Calculated properties

[r²SCAN] non-crystalline InGaZnO4, O atom (bonded to 3 Ga; 3.80 Å from the defect) at interstitial H (charge +1; as a hydroxyl; nearest metals Zn at 2.5 Å, Zn at 2.5 Å, In at 2.6 Å, Zn at 2.7 Å and Ga at 3.1 Å) (remark: not checked against measurements; a learned potential made the glass; includes a lasting rearrangement of the glass; without the cell's charged background, about 0.2 eV higher per unit of positive charge; with the core hole its sign may differ): initial-state oxygen 1s core-electron binding energy minus its mean value in the film without defects = 0.39 eV, O 1s binding energy shift in the initial-state approximation, relative to the same atom without the defect = -0.06 eV
[r²SCAN] amorphous In-Zn oxide (In:Zn = 1:5), O atom (bonded to 2 In and 2 Zn; 2.43 Å from the defect) at an O vacancy (charge +2; the missing O was bonded to 3 In; nearest metals In at 2.1 Å, In at 2.3 Å, In at 2.9 Å, Zn at 2.9 Å and Zn at 3.1 Å) (remark: not checked against measurements; a learned potential made the glass; includes a lasting rearrangement of the glass; without the cell's charged background, about 0.2 eV higher per unit of positive charge; with the core hole its sign may differ): initial-state oxygen 1s core-electron binding energy minus its mean value in the film without defects = -0.12 eV, O 1s binding energy shift in the initial-state approximation, relative to the same atom without the defect = -0.02 eV